Simulation summary

Task: estimate the r2SCAN+rVV10 shifted to the HSE06 gap result for BaMg2Sb2 (space group P-3m1).
Answer: long-wavelength refractive index 2.97, electronic part of the relative permittivity (εel) 8.83, index of refraction n for 589 nm light 3.85, optical anisotropy Δn in the long-wavelength limit 0.046, refractive-index anisotropy at 589 nm 0.019 and direct optical absorption onset E_onset at 1 μm⁻¹ 2.15 eV

Q: What does r2SCAN+rVV10 shifted to the HSE06 gap give for C19H16ClRh (space group C2, #5)?
A: The long-wavelength refractive index is 1.90, the electronic part of the relative permittivity (εel) is 3.62, the index of refraction n for 589 nm light is 1.99, the optical anisotropy Δn in the long-wavelength limit is 0.169, the refractive-index anisotropy at 589 nm is 0.213 and the νd is 11.

Task: estimate the r2SCAN shifted to the HSE06 gap result for Fr3LuF6 (space group I4/m, #87).
Answer: long-wavelength refractive index 1.51, electronic part of the relative permittivity (εel) 2.29, index of refraction n for 589 nm light 1.52, optical anisotropy Δn in the long-wavelength limit 0.000, refractive-index anisotropy at 589 nm 0.001 and νd 91

Task: estimate the r2SCAN+U shifted to the HSE06 gap result for CaNi4O8 (space group R-3m, #166).
Answer: long-wavelength refractive index 2.47, electronic part of the relative permittivity (εel) 6.09, index of refraction n for 589 nm light 2.78, optical anisotropy Δn in the long-wavelength limit 0.466, refractive-index anisotropy at 589 nm 0.680 and direct optical absorption onset E_onset at 1 μm⁻¹ 2.29 eV

Q: What does r2SCAN shifted to the HSE06 gap give for ScInS2 (space group P63/mmc)?
A: The long-wavelength refractive index is 2.96, the electronic part of the relative permittivity (εel) is 8.78, the index of refraction n for 589 nm light is 3.38, the optical anisotropy Δn in the long-wavelength limit is 0.094, the refractive-index anisotropy at 589 nm is 0.076 and the direct optical absorption onset E_onset at 1 μm⁻¹ is 2.52 eV.

Task: estimate the r2SCAN+rVV10 shifted to the HSE06 gap result for Gd2ICl5 (space group Pm, #6).
Answer: long-wavelength refractive index 1.97, electronic part of the relative permittivity (εel) 3.89, index of refraction n for 589 nm light 2.02, optical anisotropy Δn in the long-wavelength limit 0.085, refractive-index anisotropy at 589 nm 0.095 and νd 28

Task: estimate the r2SCAN+U+rVV10 shifted to the HSE06 gap result for Rb2VIBr5 (space group Imm2).
Answer: long-wavelength refractive index 2.21, electronic part of the relative permittivity (εel) 4.86, index of refraction n for 589 nm light 2.50, optical anisotropy Δn in the long-wavelength limit 0.039, refractive-index anisotropy at 589 nm 0.658 and direct optical absorption onset E_onset at 1 μm⁻¹ 1.38 eV

Q: What does r2SCAN shifted to the HSE06 gap with spin–orbit coupling give for Rb2KAt3 (space group P-3m1, #164)?
A: The long-wavelength refractive index is 1.82, the electronic part of the relative permittivity (εel) is 3.32, the index of refraction n for 589 nm light is 1.90, the optical anisotropy Δn in the long-wavelength limit is 0.001, the refractive-index anisotropy at 589 nm is 0.001 and the νd is 14.

Q: What does r2SCAN+rVV10 shifted to the HSE06 gap give for Sb(SeO3)F (space group P2_1/m, #11)?
A: The long-wavelength refractive index is 1.92, the electronic part of the relative permittivity (εel) is 3.67, the index of refraction n for 589 nm light is 1.97, the optical anisotropy Δn in the long-wavelength limit is 0.236, the refractive-index anisotropy at 589 nm is 0.263 and the νd is 26.

Q: What does r2SCAN+U shifted to the HSE06 gap give for K2Mo(BO3)2 (space group P-1, #2)?
A: The long-wavelength refractive index is 1.87, the electronic part of the relative permittivity (εel) is 3.51, the index of refraction n for 589 nm light is 1.90, the optical anisotropy Δn in the long-wavelength limit is 0.218, the refractive-index anisotropy at 589 nm is 0.256 and the direct optical absorption onset E_onset at 1 μm⁻¹ is 1.92 eV.

Q: What does r2SCAN+U shifted to the HSE06 gap give for LiMn(PO4)F (space group P-1)?
A: The long-wavelength refractive index is 1.75, the electronic part of the relative permittivity (εel) is 3.05, the index of refraction n for 589 nm light is 1.79, the optical anisotropy Δn in the long-wavelength limit is 0.200, the refractive-index anisotropy at 589 nm is 0.241 and the νd is 23.

Task: estimate the r2SCAN+rVV10 shifted to the HSE06 gap result for C7H8Cl3N4ORe (space group P-1).
Answer: long-wavelength refractive index 1.86, electronic part of the relative permittivity (εel) 3.44, index of refraction n for 589 nm light 1.92, optical anisotropy Δn in the long-wavelength limit 0.113, refractive-index anisotropy at 589 nm 0.129 and direct optical absorption onset E_onset at 1 μm⁻¹ 2.60 eV